Formula  Theory  dTS(Si-H), breaking bond [Å]  abs(ν_imag) at the TS, rigid slab [1/cm]  net atomic Bader charges summed over the adsorbate in the transition state [e]  Zero-point energy contribution to the forward activation barrier [eV]
SiHCl_ads → SiCl_ads + H_ads step on the Ru/Si-terminated surface of CsCl-type RuSi(110)  rev-vdW-DF2  3.38  464  0.30  -0.09